Simulation summary

formula & symmetry & functional & volume [Å³/atom] \\
\hline
ordered ZnS$_{0.25}$Se$_{0.75}$ & P3m1 & DFT-HSE06 & 22.4 \\